Simulation summary

According to HSE06 ΔSCF on r2SCAN geometries, a Si-on-N antisite complexed with a Hf-on-Si substitution (Si_N–Hf_Si) in beta-silicon nitride in P6_3/m, #176 (charge +3, on the N site with 3 Si at 1.73 to 1.74 Å, atom: N with 4 Si at 1.85 to 1.87 Å, 4.5 Å from the defect) (remark: such values missed their lab check) has a ΔE_B(N 1s) relative to the same site in the perfect lattice of 2.96 eV and a N 1s core-level shift with respect to the site-averaged pristine bulk value of 3.06 eV. At the PBEsol ΔSCF on r2SCAN+rVV10 geometries level, an N atom (in C4H13N2Si; bonded to 2 C and Si; accepting an H bond from O; one of 2 alike) of the adsorbed product of the step O-H* + SiH(NMe2)3 → O-SiH(NMe2)2* + HNMe2 on hydroxylated α-Al2O3(0001) (15.3 bridging OH/nm²) (coverage 0.73 per nm²) (remark: not checked against measurements; the product may have lower forms) shows a chemical shift ΔE_b of the N 1s core level relative to N with 2 C and one Si as bonded neighbours in an isolated HSi(NMe2)3 molecule of -0.79 eV. At the PBEsol ΔSCF on r2SCAN+rVV10 geometries level, an N atom (bonded to 2 C and Hf) of adsorbed HfCp(NMe2)3 (with a ligand detached from its metal) on clean AlN(10-10) surface (coverage 0.59 per nm²) (remark: not checked against measurements; partly dissociated, with a bond stretched by over 18%; at best metastable, as a reacted form is lower) shows a N 1s core-level shift (CLS) vs. N bonded to 2 C and Hf in gas-phase CpHf(NMe2)3, averaged over 3 such atoms of 0.18 eV. At the HSE06 ΔSCF on r2SCAN+rVV10 geometries level, an N atom (in a molecule with no bond to the surface; bonded to H and 2 C) of intact adsorbed pyrrole on a-HfO2 with OH coverage of 6.7 nm⁻² (coverage 0.84 per nm²) (remark: not checked against measurements; one small patch, and a learned potential made the glass) shows a core-level N 1s binding-energy shift (relative to N bonded to H and 2 C in gaseous pyrrole) of -0.90 eV. According to r2SCAN ΔSCF on r2SCAN+rVV10 geometries, an N atom (in C12H29N3Ta; bonded to 2 C and Ta, and to Ga of the surface) of the adsorbed product of the step O-H* + Ta(NtBu)(NEt2)3 → O-Ta(NtBu)(NEt2)2* + HNEt2 on amorphous InGaZnO4 with 6.9 OH per nm² (coverage 0.86 per nm²) (remark: not checked against measurements; one small patch, and a learned potential made the glass; the surface is metastable, as it has a lower form; the product may have lower forms) has a ΔBE(N 1s) relative to N coordinated to 2 C and one Ta in gaseous Ta(NtBu)(NEt2)3 of 0.46 eV, an initial-state part of the N 1s shift (relative to N bonded to 2 C and Ta in gaseous Ta(NtBu)(NEt2)3) of 1.32 eV and a final-state (screening) part of the N 1s shift (relative to N bonded to 2 C and Ta in gaseous Ta(NtBu)(NEt2)3) of -0.86 eV. According to PBEsol ΔSCF on r2SCAN+rVV10 geometries, an N atom (in C4H11NSi; bonded to 2 C and Si, and to Mo of the surface) of reacted SiH3(NEt2) (split into C4H11NSi (on Mo) and 2 × H (on Mo)) on bare Mo(110) (coverage 0.89 per nm²) (remark: not checked against measurements; other products may be lower) has a core-level N 1s binding-energy shift (relative to N bonded to 2 C and Si in gaseous SiH3(NEt2), after adding the adsorbate-free surface's work function) of -0.21 eV. According to r2SCAN ΔSCF on HSE06 geometries, an N atom (bonded to 2 Si at 1.60 to 1.64 Å with an angle of 131°; 1.8 Å from the defect's centre; 3.7 Å into the amorphous Si3N4 from the interface at the N face (000-1) of Al0.25Ga0.75N) at an N vacancy (charge -1; 2.3 Å into the amorphous Si3N4 from the interface at the N face (000-1) of Al0.25Ga0.75N) in a stack of Al0.25Ga0.75N/Si3N4 heterostructure formed on the polar surfaces of Al0.25Ga0.75N (remark: atoms' shifts narrowly missed their lab check; one small model of the interface; includes a wider rearrangement of the stack; a bond of the stack has broken; a lower structure may be missing) has a N 1s binding energy shift with respect to the same atom without the defect of -1.40 eV. At the HSE06 ΔSCF on r2SCAN geometries level, the H interstitial complexed with a B-on-N antisite (H_i–B_N) in h-boron nitride in P6_3/mmc, #194 (at the measured lattice, charge -1, atom: N with 3 B at 1.42 to 1.46 Å, 2.6 Å from the defect) (remark: such values missed their lab check) shows a N 1s XPS chemical shift relative to the defect-free host of -1.38 eV.